Computed values

Within r2SCAN-D4//ωB97X-D3(BJ), the reaction RuO2Br2(g) + e⁻ → RuOBr2⁺(g) + O(g) + 2e⁻ (remark: not checked against measurements) is found to have a thermodynamic threshold (T = 0 K) of 13.41 eV.
Within ωB97M-V//ωB97X-D3(BJ), the gas-phase dissociative electron attachment e⁻ + 1,3,5-C6H3F3 → C6H2F3 (SMILES Fc1[c]c(F)cc(F)c1) + H⁻ (parent molecule: 1,3,5-trifluorobenzene) (remark: not checked against measurements) is found to have a thermodynamic threshold (T = 0 K) of 4.35 eV.
the gas-phase dissociative electron attachment e⁻ + Nb(NtBu)(OH)3 → Nb(OH)3⁻ + NtBu was studied in r2SCAN-D4//ωB97X-D3(BJ) (remark: not checked against measurements), where its thermodynamic threshold (T = 0 K) equals 5.30 eV.
the gas-phase dissociative ionization e⁻ + TeBr2 → TeBr + Br⁺ + 2 e⁻ was studied in B2GP-PLYP-D3(BJ)//ωB97X-D3(BJ) (remark: not checked against measurements), where its thermodynamic threshold (T = 0 K) equals 13.68 eV.
the NH2⁺ + Sb + 2e⁻ fragmentation channel of gas-phase Sb(NH2) under electron ionization was studied in CCSD(T)//ωB97X-D3(BJ) (remark: not checked against measurements; a ground state's spin is unsure), where its thermodynamic threshold (T = 0 K) equals 13.38 eV.
Within ωB97M-V//ωB97X-D3(BJ), H⁻ formation from gaseous SiHCl2I by electron-induced ion-pair dissociation, leaving SiCl2I⁺ (remark: not checked against measurements) is found to have a thermodynamic threshold (T = 0 K) of 10.56 eV.
dissociative electron ionisation of isolated Ru(CO)2(PH3) (products: Ru(CO)2, PH3⁺, 2 e⁻) was studied in PBE0-D3(BJ)//ωB97X-D3(BJ) (remark: not checked against measurements), where its thermodynamic threshold (T = 0 K) equals 11.18 eV.
Within PBE0-D3(BJ)//ωB97X-D3(BJ), the gas-phase ion-pair formation e⁻ + ZnCl2(AsH3) → ZnCl2⁻ + AsH3⁺ + e⁻ (remark: not checked against measurements) is found to have a thermodynamic threshold (T = 0 K) of 8.90 eV.
the gas-phase ion-pair formation e⁻ + GeMe(vinyl) → Ge(vinyl)⁺ + CH3⁻ + e⁻ was studied in r2SCAN-D4//ωB97X-D3(BJ) (remark: not checked against measurements), where its thermodynamic threshold (T = 0 K) equals 9.63 eV.
Within r2SCAN-D4//ωB97X-D3(BJ), Cl⁻ formation from gaseous MoF3Cl by electron-induced ion-pair dissociation, leaving MoF3⁺ (remark: not checked against measurements) is found to have a thermodynamic threshold (T = 0 K) of 9.27 eV.
Within ωB97M-V//ωB97X-D3(BJ), the gas-phase ion-pair formation e⁻ + Nb(O)Me → NbO⁺ + CH3⁻ + e⁻ (remark: not checked against measurements) is found to have a thermodynamic threshold (T = 0 K) of 9.55 eV.
Within PBE0-D3(BJ)//ωB97X-D3(BJ), the gas-phase dissociative ionization e⁻ + SbH2(vinyl) → SbH(vinyl) + H⁺ + 2 e⁻ (remark: not checked against measurements) is found to have a thermodynamic threshold (T = 0 K) of 16.26 eV.
Within r2SCAN-D4//ωB97X-D3(BJ), dissociative electron ionisation of an isolated BCl(OH2) molecule giving neutral B(OH2), Cl⁺ and 2 outgoing electrons (remark: not checked against measurements) is found to have a thermodynamic threshold (T = 0 K) of 18.02 eV.
dissociative electron ionisation of isolated W(CO)2 (products: W(CO), CO⁺, 2 e⁻) was studied in CCSD(T)//ωB97X-D3(BJ) (remark: not checked against measurements; a ground state's spin is unsure), where its thermodynamic threshold (T = 0 K) equals 16.09 eV.
the gas-phase dissociative ionization e⁻ + SnH3F → SnH3 + F⁺ + 2 e⁻ was studied in ωB97M-V//ωB97X-D3(BJ) (remark: not checked against measurements), where its thermodynamic threshold (T = 0 K) equals 22.43 eV.
the gas-phase dissociative electron attachment e⁻ + CuCp(N2) → CuCp⁻ + N2 was studied in ωB97M-V//ωB97X-D3(BJ) (remark: not checked against measurements; a structure keeps a stray imaginary mode), where its thermodynamic threshold (T = 0 K) equals 0.21 eV.